1. antipolar orthorhombic (Pbca) HfO2 doped with 6.25 cat.% Er, charge-compensated by oxygen vacancies on 1.56% of the O sites, ε_xx = ε_yy = +2% referred to the polar phase's (111) plane, this phase's own lowest-energy orientation, one SQS realization, Hf30Er2O63: r²SCAN+rVV10 mean Bader charge of Er 2.23 e, mean Bader charge of Hf 2.73 e, mean Bader charge of O -1.37 e